Calculated properties

(La, Na) co-doped Ruddlesden-Popper Sr4Ti3O10 (2 La and 2 Na on Sr sites per 2 formula units), lowest arrangement found, stress-free, space group Pc by r2SCAN+rVV10 (remark: not checked against measurements; the Ruddlesden-Popper cell can't hold tilts that may lower it; its symmetry isn't settled) -> mean bond length of Ti 1.935 Å, shortest bond of Ti 1.768 Å, effective coordination number of Ti 5.6, largest displacement of Ti from its ideal site 0.25 Å, largest displacement of O from its ideal site 0.37 Å
single S atom inserted into amorphous Ti42Si8N50, mean over cells, most stable site half filled in equilibrium with ideal triplet S2 gas by r2SCAN meta-GGA (remark: not checked against measurements; the glass itself settled at a site, which makes this unsure; a most stable site has a host atom moved to another place, and a lower one may have been missed; a cell of the glass isn't fully settled; a site's energy may be too low, if the glass itself settled; a learned potential made the glass) -> log10 of the gas pressure in bar (25 °C) -83.5, log10 of the gas pressure in bar (100 °C) -64.8, log10 of the gas pressure in bar (400 °C) -31.6
O-vacancy defect near the Hf0.5Zr0.5O2(100) (orthorhombic)/Al2O3 (amorphous) interface, 5.9 Å into the orthorhombic Hf0.5Zr0.5O2 from interface 1, at a site bonded to 1 Hf + 2 Zr by HISS (remark: one site in one model; shallow levels aren't counted; the defect moves or rebonds away from this site) -> stable charge with the Fermi level at the VBM of orthorhombic Hf0.5Zr0.5O2 2 e, stable charge with the Fermi level at the CBM of orthorhombic Hf0.5Zr0.5O2 -2 e
a-In–Ga–Zn–O with cation ratio In:Ga:Zn = 2:1:2, O atom (bonded to 2 In and 2 Zn; 2.83 Å from the defect) at an O vacancy holding one H (charge +1; as H on metal; the missing O was bonded to 2 Ga and 1 Zn; nearest metals Ga at 1.7 Å, Zn at 2.1 Å, Ga at 2.8 Å, Zn at 2.9 Å and In at 3.4 Å) by r2SCAN meta-GGA (remark: such values missed their lab check; a learned potential made the glass; includes a lasting rearrangement of the glass) -> quadrupole coupling C_Q of ¹⁷O -2.04 MHz, field-gradient asymmetry η 0.29
precursor complex in the gas-phase ligand metathesis of W(CH3)3Cl3 with Al(CH3)3 giving W(CH3)4Cl2 and Al(CH3)2Cl, singlet by PBE0-D3(BJ)//ωB97X-D3(BJ) (remark: not checked against measurements) -> enthalpy at 298 K relative to the separated reactants -39.3 kJ/mol
ligand-exchange equilibrium [Rh(H2O)6]³⁺ + C2H4NO2⁻ ⇄ [Rh(C2H4NO2)(H2O)4]²⁺ + 2 H2O in aqueous medium, ligand, in any protonation state: glycinate by ωB97M-V/SMD//B3LYP-D4 with 12 explicit outer waters plus a DLPNO-CCSD(T) correction found without them (remark: the same calculation in ωB97M-V/SMD missed its lab check; the method's mean absolute error on like measurements is 2.3 log units; a structure keeps a stray imaginary mode) -> log10 of the binding constant at 25 °C 22.8
amorphous ternary oxide containing indium and zinc in a mole ratio of 1 to 5, Zn atom (bonded to 4 O; 2.87 Å from the defect) at interstitial H (charge -1; as H on metal; nearest metals Zn at 1.6 Å, Zn at 1.6 Å, Zn at 2.6 Å, Zn at 2.7 Å and Zn at 2.9 Å) by LAK on r2SCAN geometries (remark: such values missed their lab check; a learned potential made the glass; the structure isn't a minimum in HSE06; usually not the lowest form at this charge; includes a lasting rearrangement of the glass) -> quadrupole coupling C_Q of ⁶⁷Zn 11.9 MHz
RuSi [Pm-3m], La migration by the vacancy mechanism, on Ru's site, paired with a vacancy of Ru by RPBE on r2SCAN geometries (remark: not checked against measurements; an upper bound; activation energies built on it missed their lab check) -> migration barrier (in all three dimensions) 2.97 eV, top of the highest hop in which the guest moves (above the lowest guest-vacancy pair) 0.52 eV
ScAl [Pm-3m] by RPBE on rescaled r2SCAN geometries (remark: not checked against measurements) -> bulk ballistic conductance per area at 300 K (along [001]) 0.379 ×10¹⁵ S/m²
amorphous In-Zn oxide (In:Zn = 2:1), In atom (with a share of the trapped electrons; neighbours O at 2.14, 2.15, 2.15 and 2.21 Å; nearest metal In at 2.73 Å; 2.3 Å from the defect) at an O vacancy holding one H (charge -1; as H on metal; the missing O was bonded to 3 In; nearest metals In at 1.7 Å, In at 2.3 Å, In at 2.5 Å, In at 3.0 Å and In at 3.0 Å) by r2SCAN meta-GGA (remark: not checked against measurements; a learned potential made the glass; the structure isn't a minimum in HSE06; it may ionize in a larger cell; metals trap two of the electrons, and in HSE06 such forms are almost never as stable as charge +1; without the cell's charged background, about 0.2 eV higher per unit of positive charge; with the core hole its sign may differ) -> initial-state In 1s binding-energy shift (relative to its element's mean in the defect-free film) 0.15 eV, initial-state In 1s binding-energy shift (relative to the same atom without the defect) 0.24 eV
cubic PtAl2 (platinum dialuminide) [Fm-3m, no. 225], vacancy-assisted Zn migration, on Al's site, paired with a vacancy of Al by r2SCAN meta-GGA (remark: not checked against measurements) -> solute-vacancy binding energy (positive if they attract) 0.02 eV
elimination of one CH3CH(CH2)CH3 ligand from surface-bound Al(CH3CH(CH2)CH3)2(ethylcyclopentadienyl), leaving Al(CH3CH(CH2)CH3)(ethylcyclopentadienyl)* and CH3CH(CH2)CH3* on the Al/Ru-terminated (110) face of RuAl by harmonic transition-state theory on r2SCAN+rVV10//rev-vdW-DF2 (remark: the same calculation in rev-vdW-DF2 missed its lab check on barriers; an adsorbate's ring lies on the surface, and has nearly left its metal; the slab's lower magnetic state isn't used) -> log10 of the forward rate constant in s⁻¹ (200 °C) 9.2, log10 of the forward rate constant in s⁻¹ (300 °C) 10.0, log10 of the forward rate constant in s⁻¹ (400 °C) 10.5, log10 of the backward rate constant in s⁻¹ (300 °C, per site at unit coverages) 7.0
Ir(111)-(2×2) with 0.25 ML of O in fcc sites, surface Ir atom (bonded to 9 Ir, and to Ru of the adsorbate; 1.2 Å below the adsorbate-free surface's top heavy atom; one of 2 alike) beside the adsorbed product of the step Ru(EtCp)2 → Ru(EtCp)* + EtCp*, coverage 0.98 per nm² by PBEsol ΔSCF on r2SCAN+rVV10 geometries (remark: its lab check passed, but had no case like this; the product may have lower forms) -> core-level Ir 4f7/2 binding energy (from the Fermi level, calibrated to one measured line) 60.34 eV, core-level Ir 4f7/2 binding-energy shift (relative to the substrate's own line) -0.47 eV
hydrolytic cleavage of the indium–arsenic bond of the InAs model compound In(OH)2(H2O)-AsH2 by H3O⁺ in aqueous acid, 2 further explicit waters, etchant at 1 mol/L, hydrolysis by PBE0-D3(BJ)/SMD//B3LYP-D4 (remark: this method missed its lab check; includes the metal's uptake of water; the metal may hold too few waters) -> Gibbs energy of the reactant complex relative to the separated reactants (25 °C) -50.2 kJ/mol, Gibbs energy of the first transition state relative to the separated reactants (3 H transfers, 25 °C) 36.3 kJ/mol, Gibbs energy of the intermediate relative to the separated reactants (with the bond whole and no new group other than water on the metal, 25 °C) 0.5 kJ/mol, Gibbs energy of the second transition state relative to the separated reactants (In-As breaks, 25 °C) 26.4 kJ/mol, Gibbs energy of the product complex relative to the separated reactants (25 °C) 14.7 kJ/mol
wurtzite zinc oxide [P6_3mc, no. 186], Bi_Zn defect, net spin 1 μB at charge +2 and 0 μB at charge +1 by r2SCAN meta-GGA (remark: one charge would lose its carrier to a band; from an extrapolated curve; such values missed their lab check) -> relaxation energy (charge +2, from the geometry of charge +1) 0.48 eV, Huang Rhys factor (charge +2, from the geometry of charge +1) 11
crystalline GaSb (F-43m) containing 6.25 Ge_Ga impurities per hundred Ga sites (1.1×10²¹ cm⁻³), periodic array of neutral dopants, at the undoped r2SCAN+rVV10 lattice, no spin-orbit coupling by LAK on r2SCAN geometries (remark: not checked against measurements) -> shift of the valence band edge on doping (aligned at the host's cores) -0.067 eV, spectral weight kept by the valence band edge 99 %, share of the valence band edge on Ge 1.2 %, shift of the conduction band edge on doping (aligned at the host's cores) -0.301 eV, spectral weight kept by the conduction band edge 77 %, share of the conduction band edge on Ge 9.1 %
initially bare (001)-oriented monoclinic WO3 with 5.5 × 10¹⁴ S atoms/cm² incorporated in place of O, reaction O(surface) + 1/2 S2(g) → S(surface) + 1/2 O2(g), 1.08 nm² cell by RPBE//r2SCAN+rVV10 (remark: not checked against measurements) -> mean reaction energy (from zero up to this coverage) 2.02 eV
reaction Rh(EtCp)(cod)* + O* → Rh(cyclo[CH2CH2CHCHCH2CHCHCH])(EtCp)* + OH* on Rh(100), cod: 1,5-cyclooctadiene by harmonic transition-state theory on RPBE//rev-vdW-DF2 (remark: a bond is so stretched that an adsorbate may be little more than its pieces; a lower path, on which other bonds change too, may exist) -> log10 of the backward rate constant in s⁻¹ (300 °C, per site at unit coverages) -8.6
tetragonal NbAl3 (niobium trialuminide) [I4/mmm, no. 139], D022 structure, under a constant hydrostatic pressure of 8 GPa, in tension along [001], other stresses relaxed, stress and strain counted from the hydrostatic state by r2SCAN meta-GGA (remark: past the first instability in r2SCAN) -> lowest phonon frequency (over a small supercell's wavevectors without the translations, negative if imaginary, at 20% tensile strain) -2.20 THz, lowest phonon frequency (over a small supercell's wavevectors without the translations, negative if imaginary, at 22.5% tensile strain) -3.19 THz
a-In–Ga–Zn–O with cation ratio In:Ga:Zn = 3:2:1, O atom (bonded to 2 Ga and 1 Zn; to 1 In, 2 Ga and 1 Zn without the defect; 1.67 Å from the defect) at an O vacancy holding two H (charge +2; as one H on metal and a hydroxyl; the missing O was bonded to 2 In, 1 Ga and 1 Zn; nearest metals Zn at 1.8 Å, Ga at 1.9 Å, In at 2.8 Å, In at 2.8 Å and In at 3.2 Å) by HSE06 on r2SCAN geometries (remark: such values missed their lab check; a learned potential made the glass) -> quadrupole coupling C_Q of ¹⁷O -4.29 MHz
initially bare Al(111), then modified (added O: 7.3 per nm²), recoil ejection of Al from the surface, kick along the outward normal to the Al atom, which has 8 Al-Al and 2 Al-O bonds to the surface and lies 0.70 Å below the highest atom, 0.83 nm² cell at 0 K, one trajectory after a recoil of 7.078 eV by r2SCAN molecular dynamics -> magnetic moment within the Al's atomic spheres (at 64.46 fs) 0.00 μB, magnetic moment within the Al's atomic spheres (at 81.3 fs) 0.00 μB, magnetic moment within the Al's atomic spheres (at 102.3 fs) 0.09 μB, magnetic moment within the Al's atomic spheres (at 126.3 fs) 0.10 μB
gas-phase formation of MoO(SiHCl2)F3 and HF from MoOF4 and SiH2Cl2 by silylation by transition-state theory with Eckart tunneling on PW6B95-D3(BJ)//ωB97X-D3(BJ) (ωB97X-V for some structures) (remark: not checked against measurements) -> log10 of the rate constant in cm³ molecule⁻¹ s⁻¹ (100 °C, high-pressure limit) -40.6, log10 of the rate constant in cm³ molecule⁻¹ s⁻¹ (200 °C, high-pressure limit) -35.1, log10 of the rate constant in cm³ molecule⁻¹ s⁻¹ (300 °C, high-pressure limit) -31.4, log10 of the rate constant in cm³ molecule⁻¹ s⁻¹ (400 °C, high-pressure limit) -28.8
beta-gallium oxide [C2/m, no. 12], H_i-Fe_Ga complex, in its lowest form at each charge by r2SCAN meta-GGA (remark: the pair may not be bound; the supercell may bias an open shell's anisotropy; not checked against measurements) -> slope of the formation energy with tensile biaxial strain in the (001) plane (charge +2, Fermi level at the valence band top) -8 meV/%, slope of the formation energy with tensile strain under uniaxial stress along [100] (charge +2, Fermi level at the valence band top) -25 meV/%
bilayer of CdI2-type ZnBr2 on SnS2 in parallel AbC AbC stacking (sites lettered from the bottom), sites lettered from the bottom, anions in capitals, strained to a common lattice by r2SCAN+rVV10 (remark: not checked against measurements) -> interlayer spacing between the facing atomic planes 3.194 Å, electrostatic potential step (vacuum above minus below) 103.0 mV, interlayer shear mode of rigid layers 15.6 cm-1, interlayer breathing mode of rigid layers 29.9 cm-1, electron transfer from the lower layer to the upper -2.98 ×10¹² cm⁻²